Calculated properties

1. AgMg₂InSe₄ (Cm), n-type conduction: r²SCAN with spin–orbit coupling (remark: The undoped crystal's own electrons and holes change the coefficient by 10 μV/K or more up to 10¹⁸ per cm³ at 900 K, and the second set's often at heavier doping and lower temperature too. Those values hang on the gap, and on giving electrons and holes the same relaxation time. r2SCAN usually makes a gap too narrow. HSE06 gives these bands a gap of 1.15 eV) thermopower S with 1e+18 carriers/cm³ at 300 K -258 μV K⁻¹, thermopower S with 1e+19 carriers/cm³ at 300 K -99 μV K⁻¹, thermopower S with 1e+20 carriers/cm³ at 300 K -29 μV K⁻¹
2. bismuth orthotantalate (I4₁/a): HSE06 clamped-ion dielectric permittivity ε(∞) 5.16, refractive index n 2.27, optical birefringence 0.080, reflectance R (hν < E_g) 0.151, electronic polarisability 11.1 Å³ per formula unit
3. CrTiTaO₆ (P4₂nm): r²SCAN+U r.m.s. amplitude of thermal vibration of O along the c-axis at T = 298 K 0.064 Å, 298 K rms displacement ⟨u_⊥c²⟩^(1/2) of oxygen atoms 0.072 Å
4. Sc₄Sb₃Se (Cmmm): r²SCAN phonon energy at 50% accumulation of the 77 K electrical resistivity 19 meV